DFT results

Task: estimate the DFT-HSE06 result for substitutional Ti on an In site near the amorphous HfO$_2$/amorphous In$_3$GaZn$_2$O$_8$ interface (interface 2, depth 0.9 Å into a-In$_3$GaZn$_2$O$_8$, 6 oxygen neighbors) (remark: one site in one model; shallow levels aren't counted).
Answer: stable charge across the gap of amorphous In3GaZn2O8 1 e